compound  functional  magnetic moment [μB/atom]
ferroelectric LiTaO3  r2SCAN+rVV10  0.00
n = 2 Ruddlesden–Popper Sr3Ti2O7  r2SCAN+rVV10  0.00